DFT results

* monoclinic HfO2 (P21/c), pair made of the hydrogen interstitial and the hydrogen interstitial, spin magnetic moments of 1 and 0 μB in charge states -1 and -2, respectively, metastable in charge state -1: DFT (r2SCAN) (remark: one charge is never the lowest (negative U); it has rearranged away from the named sites; the pair isn't bound at some charges; the host also self-traps holes; such values missed their lab check) photoluminescence linewidth at 0 K for recombination of a valence-band hole with the defect in charge state -2 0.41 eV